MoWSi6C8 [Amm2] | r²SCAN (remark: doubtful: the cells may be in different spin or electronic states, so their differences needn't come from the stated change) | volume: 11.2 Å³/atom
NaGaTe2 [C2/m] | PET-MAD-S 1.6 (machine-learned potential) | volume: 27.6 Å³/atom
trigonal Rb2LiMnH6 [P-3m1] | HSE06 | volume: 14.9 Å³/atom
chalcopyrite MgSnAs2 | PET-OMAD-S (machine-learned potential) | volume: 27.6 Å³/atom